Within WC, tetragonal SrCa2Pd2 intermetallic in No. 127 (remark: doubtful) is found to have a density of states N(E) averaged over approximately E_F ± 0.2 eV of 0.317 states/eV per atom.
The (110) surface of Hf4ZrC5 in I4/m (20.7 Å film) was studied in PBEsol, where its density of states N(E) averaged over approximately E_F ± 0.2 eV equals 0.131 states/eV per atom.
Within r2SCAN, a (010) slab of monoclinic RhNiCu2 intermetallic in No. 12 (7.7 Å film) is found to have a density of states N(E) averaged over approximately E_F ± 0.2 eV of 0.913 states/eV per atom, a spin polarization near E_F of -53.35 % and a highest spin moment of any atom of 0.967 μ_B.
A (100) slab of tetragonal MnFe2Ni intermetallic in No. 139 (5.2 Å film) was studied in r2SCAN, where its density of states N(E) averaged over approximately E_F ± 0.2 eV equals 0.936 states/eV per atom, its spin polarization near E_F equals -62.79 % and its highest spin moment of any atom equals 3.837 μ_B.
A thin (110)-oriented layer of Pd8Cu intermetallic (about 12 Å thick ({100} on the underlying cubic axes)) was studied in LDA, where its density of states N(E) averaged over approximately E_F ± 0.2 eV equals 1.659 states/eV per atom.
orthorhombic Ba2IrPdIn4 intermetallic in No. 38 was studied in r²SCAN+D3(BJ)-ATM, where its density of states N(E) averaged over approximately E_F ± 0.2 eV equals 0.438 states/eV per atom.
hexagonal IrPd5 intermetallic in No. 187 was studied in r2SCAN, where its density of states N(E) averaged over approximately E_F ± 0.2 eV equals 1.918 states/eV per atom.
Within rVV10, a 2D slab of monoclinic AgSeO3 in No. 11 (1 layer) is found to have a density of states N(E) averaged over approximately E_F ± 0.2 eV of 0.632 states/eV per atom.
A (0001) slab of rhombohedral Au3AgSn3 intermetallic in No. 148 (11.5 Å film) was studied in HSE06 (remark: doubtful), where its density of states N(E) averaged over approximately E_F ± 0.2 eV equals 0.308 states/eV per atom.
A (101) slab of tetragonal BaMg intermetallic in No. 123 (12.1 Å film) was studied in rMS-RPBEl, where its density of states N(E) averaged over approximately E_F ± 0.2 eV equals 1.036 states/eV per atom.
Within r2SCAN, a (110) film of VIrCuGa (about 10 Å thick, with Mn for the outermost Cu) is found to have a density of states N(E) averaged over approximately E_F ± 0.2 eV of 0.356 states/eV per atom, a spin polarization near E_F of -24.55 % and a highest spin moment of any atom of 4.186 μ_B.
A thin (110)-oriented layer of ScPt2In intermetallic (about 9 Å thick, with Mg for the outermost In) was studied in LDA (remark: doubtful), where its density of states N(E) averaged over approximately E_F ± 0.2 eV equals 0.545 states/eV per atom.
Within LDA, the (11-20) rhombohedral ordered AlP0.5As0.5 surface in No. 166 (5.4 Å film) is found to have a density of states N(E) averaged over approximately E_F ± 0.2 eV of 0.363 states/eV per atom.
Within r²SCAN+D3(BJ)-ATM, a (110) slab of orthorhombic CaYCu2Ga4 intermetallic in No. 38 (8.9 Å film) (remark: doubtful) is found to have a density of states N(E) averaged over approximately E_F ± 0.2 eV of 0.373 states/eV per atom.
A (100) slab of orthorhombic SrAuGa2Sn intermetallic in No. 44 (4.4 Å film) was studied in mBEEF (remark: doubtful), where its density of states N(E) averaged over approximately E_F ± 0.2 eV equals 0.459 states/eV per atom.
Within HSE06, a (11-20) slab of trigonal tantalum molybdenum gallium carbide (Ta3MoGa2C2) in No. 156 (6.2 Å film) is found to have a density of states N(E) averaged over approximately E_F ± 0.2 eV of 0.394 states/eV per atom.
Within HSE06, a (100) slab of tetragonal BaPtIn3 intermetallic in No. 129 (7.2 Å film) is found to have a density of states N(E) averaged over approximately E_F ± 0.2 eV of 0.549 states/eV per atom.
the (100) tetragonal ordered Sr0.5Ca0.5Si2 surface in No. 119 (8.6 Å film) was studied in PBEsol, where its density of states N(E) averaged over approximately E_F ± 0.2 eV equals 0.351 states/eV per atom.
SrCaAu2Sn2 in P-3m1 was studied in HSE12s, where its density of states N(E) averaged over approximately E_F ± 0.2 eV equals 0.248 states/eV per atom.
Within PBEsol, trigonal molybdenum vanadium carbide (MoVC2) in No. 164 is found to have a density of states N(E) averaged over approximately E_F ± 0.2 eV of 0.725 states/eV per atom and a Fermi-surface average of v_F of 3.106 10⁵ m/s.
Within PBEsol, a (100) slab of monoclinic Pd4Au3Sn2 intermetallic in No. 12 (8.4 Å film) is found to have a density of states N(E) averaged over approximately E_F ± 0.2 eV of 0.442 states/eV per atom.
Within r2SCAN, a (10-11) slab of hexagonal manganese germanide (Mn3Ge) in No. 194 (15.0 Å film) is found to have a density of states N(E) averaged over approximately E_F ± 0.2 eV of 0.718 states/eV per atom, a spin polarization near E_F of -32.48 % and a highest spin moment of any atom of 4.098 μ_B.
A (0001) film of Mn2Ga2Si (about 10 Å thick (on the ordered crystal's own axes), with In for the outermost Ga) was studied in vdW-DF-cx, where its density of states N(E) averaged over approximately E_F ± 0.2 eV equals 0.740 states/eV per atom, its spin polarization near E_F equals 28.66 % and its highest spin moment of any atom equals 1.946 μ_B.
The (110) surface of W5As4 in I4/m (13.6 Å film) was studied in PBEsol, where its density of states N(E) averaged over approximately E_F ± 0.2 eV equals 0.573 states/eV per atom.
monoclinic vanadium selenide (V3Se4) in No. 12 was studied in HSE06 (remark: not the ground state), where its density of states N(E) averaged over approximately E_F ± 0.2 eV equals 0.135 states/eV per atom, its spin polarization near E_F equals 17.43 % and its highest spin moment of any atom equals 2.110 μ_B.
A (001) slab of tetragonal Pt2NiCu3 intermetallic in No. 141 (16.5 Å film) was studied in r2SCAN, where its density of states N(E) averaged over approximately E_F ± 0.2 eV equals 0.958 states/eV per atom.
Within rev-vdW-DF2, the (11-20) trigonal TaMoSi2C4 surface in No. 156 (7.8 Å film) is found to have a density of states N(E) averaged over approximately E_F ± 0.2 eV of 0.329 states/eV per atom.
tetragonal hafnium zirconium niobium nitride (HfZr3NbN5) in No. 107 was studied in PBEsol (remark: doubtful), where its density of states N(E) averaged over approximately E_F ± 0.2 eV equals 0.342 states/eV per atom.
Within r²SCAN+D3(BJ)-ATM, a (001) slab of orthorhombic SrZn intermetallic in No. 62 (12.4 Å film) (remark: doubtful) is found to have a density of states N(E) averaged over approximately E_F ± 0.2 eV of 0.829 states/eV per atom.
Within optB88-vdW, a (010) slab of orthorhombic lanthanum iron carbide (LaFe2C2) in No. 70 (6.4 Å film) is found to have a density of states N(E) averaged over approximately E_F ± 0.2 eV of 0.697 states/eV per atom.
Within LDA, rhombohedral ordered Zr0.5Ti0.5C in No. 166 is found to have a density of states N(E) averaged over approximately E_F ± 0.2 eV of 0.156 states/eV per atom and a Fermi-surface average of v_F of 5.480 10⁵ m/s.
The (11-20) surface of SrMgAgZn in R3m (7.0 Å film) was studied in PBEsol, where its density of states N(E) averaged over approximately E_F ± 0.2 eV equals 0.531 states/eV per atom.